Calculated properties

Formula, Space group, Method, Remark, E_form [eV/atom]
rhombohedral Ga₃AlAs₃Sb, R3m, SCAN, doubtful: it includes the strain energy of another functional's geometry, -0.34
Pb6Se5Te, P-3m1, MS2, -, -0.51
tetragonal SrAuGa₆, P4/mmm, optB88-vdW, -, -0.37
tetragonal CdTiN₂, I4̄2d, hybrid DFT (HSE06), doubtful: it includes the strain energy of another functional's geometry, -0.78
orthorhombic CaCuO₂, Cmmm, vdW-DF-cx, -, -2.03
monoclinic CuNbSe₃, C2/m, DFT (PBEsol), -, -0.37
MgB2O4, I4/m, DFT (r2SCAN), -, -2.59
trigonal Cu₅Co₇, P3m1, DFT (PBEsol), -, 0.09
trigonal dipotassium hexafluororhenate (K₂ReF₆), P3̄m1, OFR2, doubtful: it includes the strain energy of another functional's geometry, -2.47
BaAgGa6, P4/mmm, PET-OMat-S (machine-learned potential), -, -0.28
Hf6GaSi, P-6m2, DFT (PBEsol), -, -0.29
Pt2Pb5, R-3m, MACE-MPA-0 (machine-learned potential), -, -0.12
ZrPt3Se6Te2, P3m1, MS-PBEl, doubtful: it includes the strain energy of another functional's geometry, -0.61
cubic TaNiCo₄, F4̄3m, DFT (r2SCAN), doubtful, -0.05
triclinic C₁₀H₆Br₆N₂O₂, P1̄, HSE06+D3(BJ), doubtful: it includes the strain energy of another functional's geometry, -0.16
rhombohedral CeCuO₃, R3̄c, DFT (PBEsol), -, -2.18